Q: What does phonons at Γ and the response to a field (r²SCAN) give for GaInAg₂S₄ in I-4?
A: The static dielectric constant used in AMSET is 9.4 and the effective polar optical phonon energy ħω_po is 35 meV.

Q: What does r2SCAN meta-GGA give for MgSeO₃ in Pnma?
A: The atomic volume is 11.4 Å^3/atom.

Task: estimate the phonons at Γ and the response to a field (r²SCAN) result for zircon-type YAsO₄ in I4₁/amd.
Answer: static dielectric constant used in AMSET 9.4 and effective polar optical phonon energy ħω_po 62 meV

Task: estimate the DFT (PBEsol) result for chalcopyrite MgGeAs₂ (temperature: 300).
Answer: c-axis lattice thermal conductivity at room temperature (BTE, PBEsol) 9.51 W/m·K

Task: estimate the HSE06 hybrid DFT result for TiZr₃Ge₄O₁₂ in Pm.
Answer: atomic volume 13.8 Å^3/atom

Task: estimate the r2SCAN meta-GGA result for the (100) surface of LaLu(PO4)2 in I-4m2.
Answer: IP 7.31 eV

Q: What does HSE06 hybrid DFT give for Zn2GeSiN4 in Pmn21?
A: The atomic volume is 10.8 Å^3/atom.

Q: What does PBE0 give for monoclinic HfO₂ in P2₁/c?
A: The formation energy is -3.65 eV atom⁻¹.
Experimentally, it has a formation enthalpy of -1144 kJ/mol, or -3.953 eV/atom (monoclinic).

Q: What does HSE06 hybrid DFT give for SnTi₄O₁₀ in P-1?
A: The computed minimum direct band gap is 3.45 eV.

Task: estimate the r²SCAN+U result for V₂MnK₂O₇ in P-42₁m.
Answer: bulk modulus 39 GPa

Task: estimate the r2SCAN meta-GGA result for the (113) facet of InPd₅P in P4/mmm.
Answer: vacuum work function 4.64 eV

Task: estimate the derived from AMSET without the carriers' screening of phonons (r²SCAN's bands fitted to HSE06's, with spin-orbit coupling), and from the phonons' Boltzmann equation (r²SCAN+rVV10) result for GeSiO3 in R-3.
Answer: p-type zT_max at 900 K with κ_lat extrapolated from 300 K 0.0349

Q: What does r²SCAN+U+rVV10 with independent particles and HSE06's gap give for Mn₂PbCl₆ in P-31m (gap: HSE06, wavelength: 589, thickness: 500)?
A: The polarization anisotropy of the absorption onset is 0.07 eV, the abs. coeff. (589 nm) is 0.00 per μm, the photovoltaic efficiency limit for an absorber thickness of 500 nm is 0.0 %, the IPA optical dielectric constant is 3.71 and the Abbe no. is 24.9.

Task: estimate the Meep, on r²SCAN result for Ca2Rh3Bi5 in Cmc21.
Answer: wire-grid PER at 248 nm 27.5 dB and TM transmittance of the wire-grid polarizer at 248 nm 47 %

Task: estimate the r2SCAN meta-GGA result for LaPbCsF₆ in P3.
Answer: rigidity modulus 21 GPa and Young's modulus of elasticity 55 GPa

Task: estimate the r²SCAN+rVV10 result for ZnY₂BaO₅ in Pnma.
Answer: computed band gap 3.62 eV